First-principles data

* NbN in #187, $\mathrm{Pt_{N}}$, chemical potentials bounded by the elemental phases or spontaneous vacancy formation, competing compounds not considered: RPBE on r2SCAN geometries (remark: not checked against measurements) defect formation energy of dissolved Pt, Nb-rich chemical potentials, bulk Pt reference 6.32 eV, defect formation energy of dissolved Pt, N-rich chemical potentials, bulk Pt reference 8.23 eV
* reaction Rh(hfac)(CO)2* + O* → Rh(CO)2* + CF3C(O)2CHC(CF3)O* on Rh(111), hfac: hexafluoroacetylacetonate: harmonic transition-state theory on r2SCAN+rVV10//rev-vdW-DF2 (remark: the same calculation in rev-vdW-DF2 missed its lab check on barriers; a ligand is bound by another atom than usual; the saddle is only one stage's, and another may be higher; DFT didn't follow the whole path; the slab's lower magnetic state isn't used) log10 of the reverse reaction rate per site in s⁻¹ at unit coverages and 300 °C 9.6
* rhombohedral perovskite LaAlO$_{3}$, $\mathrm{Si_{La}}$: r2SCAN with HSE06 band edges (remark: this method missed its lab check) maximum stable charge state, q$_{max}$ 1 e, minimum stable charge state -1 e
* Al$_{4}$Sb$_{3}$As in #215, $\mathrm{Pb_{Al}}$, ordered phase of the alloy: G₀W₀@r2SCAN + r2SCAN+rVV10 relaxation energies (remark: spin-orbit coupling matters here, and is left out; not converged with the cell's size; not checked against measurements) ε(+1/0) − E$_{v}$ 1.11 eV